Formula	Case	Method	Remark	Log10 of the uptake rate on W(110) over that on SiO2 (250 °C)
clean (110) surface of tungsten in comparison with amorphous SiO2 bearing 4.1 OH per square nanometer	initial uptake of dichlorobis(cyclopentadienyl)hafnium after the inhibitor acetylacetone (enol) (100 Pa; a layer with a one-molecule gap in each cell wherever it stays), precursor pressure at the surface 10 Pa	transition-state theory on r2SCAN+rVV10 (no better than guessing on published processes)	this method missed its lab check on sticking probabilities; first steps on ideal surfaces, not a film's selectivity; one patch of a glass that a learned potential made; the reference surface relaxed to a lower form; the slab has a lower form; this approach missed its lab check on selectivity; uptake on SiO2 may be too low; uptake on W(110) may be too high	3.0